r2SCAN predicts that monoclinic Al3AsSb2 (Cm) has an a-axis length of 14.74 angstrom, a cell parameter along the b axis of 8.502 angstrom and a lattice constant c of 12.76 angstrom.
HSE06 gives an atomically thin sheet of plumboselite (Pb3SeO5) (2 layers) a calculated band gap of 3.86 eV.
r2SCAN predicts that a (10-10)-oriented slab of triiron aluminide (Fe3Al) (about 9 Å thick ({10-10} on the underlying hexagonal axes), with Mn for the outermost Fe) (remark: doubtful) has an E_vac − E_F of 4.56 eV.
PBEsol predicts that orthorhombic Y7Pd2S2 (Imm2) has a lowest Γ-point phonon frequency excluding acoustic modes (imaginary reported as negative) of 61.16 1/cm.
HSE12 gives a W substitutional on Nb (WNb) in cubic Nb3In (Pm-3n) (1 in 24) a N(E) within ~0.4 eV of E_F of 0.957 states/eV per atom.
BEEF-vdW predicts that triclinic RbKAg2Cl6 (P-1) has an enthalpy of formation of -1.16 eV/atom.
PBEsol predicts that Nb substituting for Sc (3-fold site) in Sc3C2Sb (P63/mmc) (1 in 18) (remark: doubtful: the cells may differ in a second way, such as a distortion that only some of them made, so their differences needn't come from the stated change) has a ΔE_sub of -1.18 eV.
PBEsol gives an atomically thin sheet of Bi2Se2Te (remark: doubtful) an ionisation energy of 5.46 eV.
PBEsol gives a Zr substitutional on Ta (ZrTa) in orthorhombic TaPt2Pd (Pmmn) (1 in 8) a N(E) within ~0.4 eV of E_F of 0.467 states/eV per atom.
rMS-RPBEl predicts that the (100) surface of CaNi4Sb2 (P42/mnm) (11.3 Å film) has a N(E) within ~0.2 eV of E_F of 0.829 states/eV per atom.
LDA gives Cs3PdH5 (P4/mbm) a calculated largest energy gap near the Fermi level of 1.895 eV and a calculated gap between the highest occupied and lowest unoccupied levels of 1.895 eV.
r2SCAN predicts that monoclinic Ti6CN2O3(100) (C2/m) (19.1 Å film) has a γ_surf of 1.50 J/m2.
HSE06 gives orthorhombic AgSbSe(010) (Pnma) (10.7 Å film) an E_vac − E_F of 4.99 eV.
r2SCAN predicts that orthorhombic Pt4NiAl4Co (Amm2) has a N(E) within ~0.4 eV of E_F of 0.341 states/eV per atom, a spin polarization near the Fermi level of -7.75 %, an isotropic shear modulus μ (Hill approximation) of 79.25 GPa, a Young's modulus (Voigt–Reuss–Hill average) of 209.7 GPa, a maximum local spin moment of 1.829 μB and a ν_H of 0.323.
r2SCAN predicts that rhombohedral MgAg3Ga3 (R-3m) has a N(E) within ~0.4 eV of E_F of 0.296 states/eV per atom.
SevenNet-0 (machine-learned potential) gives a (11-20)-oriented surface of rhombohedral potassium hexafluoroplatinate(V) (KPtF6) (R-3) (11.2 Å film) a γ_surf of 0.10 J/m2.
r2SCAN-L predicts that orthorhombic Cs2Ni3Te4 (Fmmm) has a calculated band gap of 0.51 eV.
HSE06 predicts that cubic ScPtAgZn(110) (F-43m) (4.5 Å film) has a calculated band gap of 0.00 eV.
MACE-MPA-0 (machine-learned potential) gives tetragonal V8Ni (I4/mmm) a lowest Γ-point phonon frequency excluding acoustic modes (imaginary reported as negative) of 118.1 1/cm.
r2SCAN gives a neutral Bi interstitial (Bi_i) in cubic Y4Sb3Bi (Pm-3m) (32-atom cell) a maximum change in position of a host atom of 2.554 angstrom.
HSE06 gives monoclinic In4AsNSb2 (Pm) a calculated band gap of 0.00 eV.
PBEsol predicts that the (110) surface of Ti2MoNi (P4/mmm) (8.7 Å film) has a N(E) within ~0.2 eV of E_F of 1.109 states/eV per atom.
N12 predicts that orthorhombic Al2VO5(001) (Cmcm) (4.8 Å film) (remark: doubtful: it includes the strain energy of another functional's geometry) has a γ_surf of 1.50 J/m2.
LDA gives Sr substituting for K in KInH (R-3m) (1 in 8) (remark: doubtful: it includes the strain energy of another functional's geometry) a ΔE_sub of -0.06 eV.
PBEsol gives the (110) surface of Ba4Mg3Ag (P4/mmm) (8.9 Å film) an E_vac − E_F of 2.58 eV.
vdW-DF-C09 predicts that a neutral Mg monovacancy (VMg) in cubic Mg6GaO8 (Fm-3m) (30-atom cell, from the pure elements) (remark: doubtful: it includes the strain energy of another functional's geometry) has a ΔE_f of 9.23 eV.
HSE06 predicts that a (001) film of Mn2Zn5 (about 10 Å thick ({11-23} on the underlying hexagonal axes), with Fe for the outermost Mn) (remark: doubtful) has an E_vac − E_F of 3.89 eV.
HSE06@PBE predicts that an atomically thin sheet of monoclinic W2MoS6 (Cm) (1 layer) has a calculated band gap of 2.21 eV.
HSE06 gives orthorhombic Nb2MoGe6(001) (C222) (13.4 Å film) an E_vac − E_F of 4.19 eV.
HSE06 predicts that tetragonal Ga5PAs2Sb2(100) (I-4m2) (8.2 Å film) has a γ_surf of 0.58 J/m2.
HSE06 gives monoclinic YCu3P2 (C2/m) a calculated band gap of 0.00 eV.
HSE06 gives the (100) surface of SrAg5In (I-4m2) (3.6 Å film) (remark: doubtful) a N(E) within ~0.2 eV of E_F of 0.367 states/eV per atom.